[DFT-PBE] Li3CuMn2S4 [P-42m, #111]: E_f = -0.87 eV/atom
[DFT-r2SCAN] FeRhAs4 [P2/m, #10]: V/N = 16.3 Å^3/atom
[DFT (HSE06)] FeCrO3 [R-3]: HSE06 generalized Kohn–Sham gap underlying the G₀W₀ calculation = 2.79 eV
[DFT-r2SCAN] NaCoSi [P4/nmm, #129]: incompressibility = 49 GPa
[r2SCAN+rVV10] CsKLu2O4 [P2/m, #10]: ρ = 7.44 g/cc, cohesive energy Ec = 5.77 eV/atom
[DFT (LDA)] ScNbCo4 [F-43m]: E_f = -0.32 eV/atom
[DFT-HSE06] BeCN2 [R3m]: calculated energy gap = 4.29 eV
[r2SCAN+rVV10] Na2Te2O5 [C2/c]: incompressibility = 40 GPa